TiPt7Si8 [Pm], neutral Ti-on-Pt antisite (site 3 of 7), 32-atom cell / PBEsol / N(E) within ~0.4 eV of E<sub>F</sub>: 0.365 states/eV per atom
NbWMo2Ru2Al2 [P-4m2] / PBE / N(E) within ~0.4 eV of E<sub>F</sub>: 0.883 states/eV per atom
Co2PtNiSi4 [Pm] / PBEsol / N(E) within ~0.4 eV of E<sub>F</sub>: 0.294 states/eV per atom
TaSnS2Se2 [Pm], Sb substituting for Se (next to 2 Sn and 1 Ta), 1 in 8 / LDA / N(E) within ~0.4 eV of E<sub>F</sub>: 0.290 states/eV per atom
ordered Al<sub>0.75</sub>In<sub>0.25</sub> [R-3m, #166], Pb at the In position, under -1.5% of biaxial strain in the (111) plane, 1 in 9 / PBE / N(E) within ~0.4 eV of E<sub>F</sub>: 0.438 states/eV per atom
C2 Ge1 Pb3 [P3m1, #156] / LDA / N(E) within ~0.4 eV of E<sub>F</sub>: 0.248 states/eV per atom
C1 Hf4 N3 [R-3m, #166] / PBE / N(E) within ~0.4 eV of E<sub>F</sub>: 0.258 states/eV per atom
As1 Bi1 Lu1 Y1 [R3m, #160], S at the Bi position, 25% S / PBEsol / N(E) within ~0.4 eV of E<sub>F</sub>: 0.228 states/eV per atom
Al2 Zn1 [P-3m1, #164], Ga at the Al position, under -3% of biaxial strain in the (0001) plane ({111} on the underlying cubic axes), 12.5% Ga / PBE / N(E) within ~0.4 eV of E<sub>F</sub>: 0.321 states/eV per atom
ZrN [I4/mmm], neutral N interstitial, under -0.75% of biaxial strain in the (001) plane, 32-atom cell / LDA / N(E) within ~0.4 eV of E<sub>F</sub>: 0.313 states/eV per atom
SiGe [Iba2] / PBE / N(E) within ~0.4 eV of E<sub>F</sub>: 0.150 states/eV per atom / enthalpy of mixing ΔH<sub>mix</sub> with respect to pure Ia-3 silicon and Ia-3 germanium: 26.22 meV/atom
TiMoRh3Co3 [P4mm], neutral Mo vacancy, 32-atom cell / r2SCAN / N(E) within ~0.4 eV of E<sub>F</sub>: 0.781 states/eV per atom / spin polarization ratio near the Fermi energy: -39.28 %
TaNbSSe3 [P3m1], Cl substituting for Se (site 2 of 6), 1 in 18 / PBE+D3(BJ) (remark: doubtful) / N(E) within ~0.4 eV of E<sub>F</sub>: 0.651 states/eV per atom
TiTaTe4 [P-3m1], Hf substituting for Ti, 1 in 4 / rev-vdW-DF2 / N(E) within ~0.4 eV of E<sub>F</sub>: 0.546 states/eV per atom
Mo2 Nb2 S3 Se3 [Pm, #6] / LAK / N(E) within ~0.4 eV of E<sub>F</sub>: 0.354 states/eV per atom
TaWS2Se2 [P-6m2], neutral Se vacancy, 24-atom cell / LDA (remark: doubtful) / N(E) within ~0.4 eV of E<sub>F</sub>: 0.337 states/eV per atom
D023 ZrAl<sub>3</sub> [I4/mmm, #139] / PBE / N(E) within ~0.4 eV of E<sub>F</sub>: 0.272 states/eV per atom
B4 Re1 Ru1 [P-6m2, #187], neutral C in an interstitial position, 24-atom cell / revTPSS / N(E) within ~0.4 eV of E<sub>F</sub>: 0.234 states/eV per atom
Hf1 Ir2 Si4 Ti1 [Pm, #6], Zn at the Si position (site 4 of 4), under +2% of biaxial strain in the (001) plane (on the ordered crystal's own axes), 25% Zn / LDA / N(E) within ~0.4 eV of E<sub>F</sub>: 0.423 states/eV per atom
Sn2Si6C7Ge [P3m1], neutral C vacancy (site 7 of 7), 48-atom cell / PBEsol / N(E) within ~0.4 eV of E<sub>F</sub>: 0.190 states/eV per atom
AuCu3-type YIn3 [Pm-3m], neutral In vacancy, 32-atom cell / PBE (remark: doubtful) / N(E) within ~0.4 eV of E<sub>F</sub>: 0.457 states/eV per atom
HfW2GeO8 [Immm] / TPSS / N(E) within ~0.4 eV of E<sub>F</sub>: 0.301 states/eV per atom
TiNb3Li4 [R-3m], Mn substituting for Li (site 1 of 2), under -1% of biaxial strain in the (111) plane, 1 in 16 / PBEsol / N(E) within ~0.4 eV of E<sub>F</sub>: 0.630 states/eV per atom
W3MoSi8 [P2/m] / PBE / N(E) within ~0.4 eV of E<sub>F</sub>: 0.130 states/eV per atom
Au2 Cu1 Sn3 [P6<sub>3</sub>/mcm, #193] / PBE+D3(BJ) / N(E) within ~0.4 eV of E<sub>F</sub>: 0.353 states/eV per atom
LiAgSnAs2 [P-4m2] / LDA / N(E) within ~0.4 eV of E<sub>F</sub>: 0.182 states/eV per atom
Pt3 Si4 Ti1 [Pm, #6] / r2SCAN / N(E) within ~0.4 eV of E<sub>F</sub>: 0.459 states/eV per atom
As1 Si1 Ta1 [P4/nmm, #129], neutral Ta antisite on the As site, 24-atom cell / optB88-vdW / N(E) within ~0.4 eV of E<sub>F</sub>: 0.309 states/eV per atom
antiperovskite Ti<sub>3</sub>AlC, neutral vacant Al site, 35-atom cell / r2SCAN / N(E) within ~0.4 eV of E<sub>F</sub>: 0.649 states/eV per atom
In5GaN3As3 [P31m], Ge substituting for In (3-fold site), 20% Ge / r2SCAN / N(E) within ~0.4 eV of E<sub>F</sub>: 0.203 states/eV per atom
Ti2AgLi [P4mm] / PBE / N(E) within ~0.4 eV of E<sub>F</sub>: 0.602 states/eV per atom
Fe1 Te4 V1 [P-6m2, #187], neutral vacant Fe site, 24-atom cell / rev-vdW-DF2 / N(E) within ~0.4 eV of E<sub>F</sub>: 0.715 states/eV per atom / spin polarization ratio near the Fermi energy: -22.12 % / total spin magnetic moment of the cell: 4.08 μ_B / max. atomic spin moment m<sub>s</sub>: 0.803 μ_B